{"formula": "SiO2(101) (α-cristobalite, 4.9 single silanols/nm²)", "case": "gain peak (mostly the bend of OH bonded to Hf and Si) in the infrared difference spectrum (after less before, reacting groups only, field normal to the surface, 20 cm-1 line width) of the step O-Hf(C5H5)(OH)2* + H2O → O-Hf(OH)3* + CpH (earlier: HfCp(NMe2)3 binds at O-H and loses NMe2 as HNMe2, then H2O replaces the grafted group's NMe2 with OH, releasing HNMe2 (twice)), simulation cell of 1.6 nm²", "xc": "r2SCAN+rVV10", "remark": "such values missed their lab check in r2SCAN+rVV10; the product may have lower forms", "harmonic frequency ω [cm-1]": 1113}
{"formula": "α-Al2O3", "case": "O self-interstitial adjacent to an Y dopant on an Al site, charge 0, C1 symmetry, local vibrational mode: the highest of 2, mainly a stretch of O-O", "xc": "HSE06 at r2SCAN's lattice", "remark": "its lab check passed, but had no case like this", "harmonic frequency ω [cm-1]": 1193}
{"formula": "Mo(110) with no preadsorbed species", "case": "band of the C-H stretch of CH bonded to two C and two Mo (the lower in wavenumber of 2 such; one mode per cell) at the reacting site after the step aniline → NHPh* + H* (aniline dissociates at a bond to H), simulation cell of 1.1 nm²", "xc": "DFT (PBEsol)", "remark": "such values missed their lab check in r2SCAN+rVV10; the product may have lower forms", "harmonic frequency ω [cm-1]": 2763}
{"formula": "Si(110) surface with all other sites capped by H", "case": "band of the bend of SiH bonded to three Si (2 modes per cell) beside the reacting site before the step H2O(g) → OH* + H* (at two bonded surface atoms (bare Si and bare Si)), simulation cell of 1.3 nm²", "xc": "DFT (PBEsol)", "ω_harm (intensity-weighted mean) [cm-1]": 589}
{"formula": "amorphous InGaZnO4 with a surface OH density of 6.9 nm⁻²", "case": "band of the Ga-O stretch of OH bonded to two Ga (mixed with the In-O stretch of OH bonded to Ga and In; the lower in wavenumber of 2 such; one mode per cell) at the reacting site after the step O-GaMe2* + H2O → O-GaMe(OH)* + CH4 (earlier: GaMe3 binds at O-H and loses Me as CH4), simulation cell of 1.2 nm²", "xc": "r2SCAN+rVV10", "remark": "such values missed their lab check in r2SCAN+rVV10; one small patch, and a learned potential made the glass; the product may have lower forms; less sure, as it couples to atoms that were held", "harmonic frequency ω [cm-1]": 426, "ω_harm (D in place of H) [cm-1]": 403}
{"formula": "c-In2O3", "case": "F dopant on an O site adjacent to a C dopant on an O site, charge +1, C1 symmetry, local vibrational mode: the 2nd highest of 3", "xc": "RPBE at r2SCAN's lattice", "remark": "its lab check passed, but had no case like this; may lie within the host's longitudinal optical band", "harmonic frequency ω [cm-1]": 650}
{"formula": "O-covered W(110) (2×1, 0.5 ML, threefold hollows)", "case": "band of the W-O stretch of O bonded to Hf and two W (one mode per cell) at the reacting site after the step HfCl4 → HfCl3* + Cl*, simulation cell of 1.1 nm²", "xc": "r2SCAN+rVV10", "remark": "such values missed their lab check in r2SCAN+rVV10; the product may have lower forms", "harmonic frequency ω [cm-1]": 422}
{"formula": "cubic (zinc-blende) ZnS(110) with H2S adsorbed two-thirds molecularly and one-third dissociatively as SH and H, at one molecule per surface Zn site", "case": "band of the S-H stretch of hydrogen-bonded SH2 bonded to Zn (the lower in wavenumber of 2 such; one mode per cell), simulation cell of 1.2 nm²", "xc": "r2SCAN+rVV10", "harmonic frequency ω [cm-1]": 2093, "ω_harm (D in place of H) [cm-1]": 1506}